{"formula": "In3GaAs3P", "sg": "Cm", "xc": "hybrid DFT (HSE06)", "theoretical band-gap energy [eV]": 0.8}
{"formula": "Hg2SO4", "sg": "P2/c", "case": "-1.6% uniaxial strain along [010]", "xc": "r2SCAN+D3(BJ)", "largest S–ligand distance in the first coordination shell [angstrom]": 1.507}
{"formula": "LaPtAuCd2", "sg": "P4/nmm", "xc": "DFT (LDA)", "D(E) averaged from about 0.2 eV below to about 0.2 eV above EF [states/eV per atom]": 0.403}
{"formula": "GeSi5", "sg": "C222", "case": "-1.5% (001) biaxial strain", "xc": "PBE0", "theoretical direct band gap [eV]": 1.675}
{"formula": "rock-salt magnesium selenide", "case": "at 2 GPa", "xc": "DFT-PBEsol", "directional harmonic mean hole mass ⟨1/mh*⟩⁻¹ [m_0]": 0.348}
{"formula": "NaNbWO6", "sg": "P-42_1m", "xc": "DFT-PBEsol", "formation energy from the elements [eV atom⁻¹]": -2.4}
{"formula": "NiFe2Se4", "sg": "C2/m", "case": "-0.75% (001) biaxial strain", "xc": "DFT (r2SCAN)", "remark": "doubtful", "mean atomic volume [A^3/atom]": 18}
{"formula": "CdGeTe", "sg": "P3m1", "xc": "r2SCAN+rVV10", "mean atomic volume [A^3/atom]": 25}
{"formula": "Cu2MgSnSTe3", "sg": "Cm", "case": "using the Cu2CdSnSTe3 cell parameters", "xc": "DFT-PBEsol", "remark": "doubtful: the gap is so narrow that the bands may be crossed or inverted", "theoretical band-gap energy [eV]": 0.1}
{"formula": "YSc4Pt5", "sg": "P4/mmm", "xc": "hybrid DFT (HSE06)", "remark": "doubtful: it includes the strain energy of another functional's geometry", "formation energy from the elements [eV atom⁻¹]": -1.4}
{"formula": "Hf2S2SeTe", "sg": "Cm", "case": "Cm order with 50% unlike pairs", "xc": "r2SCAN+rVV10", "remark": "doubtful: the gap is so narrow that the bands may be inverted", "directional harmonic mean hole mass ⟨1/mh*⟩⁻¹ [m_0]": 0.331}
{"formula": "InAl4P4Sb", "sg": "R3m", "case": "+3% biaxial strain parallel to (0001), zero out-of-plane strain", "xc": "DFT (r2SCAN)", "directional harmonic mean hole mass ⟨1/mh*⟩⁻¹ [m_0]": 0.288, "energy relative to the unstrained structure [meV atom⁻¹]": 22.57, "mean in-plane stress σ∥ (positive = tensile) [GPa]": 4.905}